At the GAM level, CoNi₆Sb (space group P4/mmm, no. 123) (+1% biaxial strain in (110), no Poisson relaxation) shows an electronic density of states near the Fermi level (within about 0.2 eV) of 1.308 states/eV per atom, a spin polarization near the Fermi level of -75.00 % and a largest atomic spin magnetic moment of 2.070 Bohr magnetons. At the DFT-HSE06 level, CuCd₂AlTe₄ (space group I4̄2m, no. 121) shows a theoretical minimum direct energy gap of 1.787 eV and a mh* (harmonic average over directions) of 0.276 m_e. According to vdW-DF-cx, SrLi2Y3S6 (space group C2/m) has a formation energy from the elements of -2.21 eV atom⁻¹. At the DFT-PBEsol level, ScPt₂Ga₇ (space group I4/mmm, no. 139) (biaxial ε∥ = +1.2%, (110) plane) (remark: doubtful) shows a total energy per atom referenced to zero strain of 2.105 meV per atom. At the r²SCAN+D3(BJ) level, Zr₂SnTiTe₈ (space group C2/m, no. 12) shows an atomic volume of 31.5 Å³ per atom. At the DFT-r2SCAN level, Sr2Ca2Sb2Se (space group I4/mmm) shows a theoretical minimum direct energy gap of 1.451 eV. According to DFT-PBEsol, La₃Si₂ (space group P4/mbm, no. 127) has a formation energy from the elements of -0.65 eV atom⁻¹. At the DFT-r2SCAN level, Lu₃O₈ (space group P6̄2m, no. 189) (cell parameters taken from U₃O₈) shows an electronic density of states near the Fermi level (within about 0.4 eV) of 1.670 states/eV per atom. At the DFT-HSE06 level, CsLaSTe (space group R3m) (-3.6% biaxial strain in the (0001) plane) shows an atomic volume of 35.8 Å³ per atom. According to SCAN+rVV10, Ni₃S (space group C2/m, no. 12) (shear strain of +1.8% between the [010] and [100] directions) has an electronic density of states near the Fermi level (within about 0.2 eV) of 0.922 states/eV per atom. At the DFT-HSE06 level, EuNi₄Sb₂ (space group P4₂/mnm, no. 136) shows an electronic density of states near the Fermi level (within about 0.4 eV) of 0.453 states/eV per atom, a spin polarization near the Fermi level of -21.14 % and a largest atomic spin magnetic moment of 6.934 Bohr magnetons. According to DFT-HSE06, PdCuGa₂ (space group P4/mmm, no. 123) has an atomic volume of 14.2 Å³ per atom. According to DFT-PBEsol, CoIn₂TiO₆ (space group R3, no. 146) (biaxial ε∥ = +0.75%, (0001) plane) has a perpendicular strain ε⊥ along the (0001) normal of -0.792 %. At the DFT-PBEsol level, TaPt₄Al₅ (space group P4/mmm, no. 123) shows a formation energy from the elements of -0.80 eV atom⁻¹. According to DFT-PBEsol, Cu2TiSe2Te (space group Imm2) (-1.5% biaxial strain in the (001) plane) has a total energy per atom referenced to zero strain of 1.792 meV per atom and a mean in-plane stress σ∥ (positive = tensile) of -0.757 GPa. At the v2-sregTM level, CoAgAu₅ (space group R3m, no. 160) (magnetic moments reversed on every other (112̄0) plane) shows a theoretical bandgap of 0.00 eV. At the DFT-PBEsol level, langasite-type Sr₃Fe₃Si₂SbO₁₄ (120° spin structure) shows an avg. NN distance rNN of 1.852 Å. At the DFT-r2SCAN level, AgIn3As2Te2 (space group P-4m2) (+2.25% shear strain between [001] and [100]) shows an avg. NN distance rNN of 2.700 Å, a shortest Te–neighbor distance in the first coordination shell of 2.766 Å and a maximum distance from Te to its first-shell neighbors of 2.820 Å. At the DFT-HSE06 level, Al₅NAs₃Sb (space group Cm, no. 8) shows an electronic density of states near the Fermi level (within about 0.2 eV) of 0.021 states/eV per atom. According to PBEsol+D3, In₂Te₂S₃ (space group C2/m, no. 12) (remark: doubtful: it relaxed to a cell whose proportions differ from the given one's by over 8%) has an atomic volume of 26.3 Å³ per atom. At the HSE06+D3(BJ) level, GaAlSe₃ (space group Cmc2₁, no. 36) (+2.4% biaxial strain in (010), no Poisson relaxation) shows a theoretical minimum direct energy gap of 2.368 eV. At the HSE06+D3(BJ) level, 1T-WSe₂ (space group P3̄m1, no. 164) (remark: doubtful: it includes the strain energy of another functional's geometry) shows a formation energy from the elements of -0.29 eV atom⁻¹. Measurements on WSe2 (P63/mmc) find a formation enthalpy of -185.5 kJ/mol, or -0.6409 eV/atom (powder, 298.15 K, fluorine combustion calorimetry). At the DFT-PBEsol level, CrAu₂ (space group I4/mmm, no. 139) shows an electronic density of states near the Fermi level (within about 0.4 eV) of 0.686 states/eV per atom, a largest atomic spin magnetic moment of 3.343 Bohr magnetons, a MAE density (easy axis if positive) of 0.917 MJ/m³ and an orbital contribution to the magnetic moment of the most magnetic element of -0.043 Bohr magnetons. At the SevenNet-0 (machine-learned potential) level, Cs₂IrCl₂Br₄ (space group I4/mmm, no. 139) shows an atomic volume of 35.8 Å³ per atom.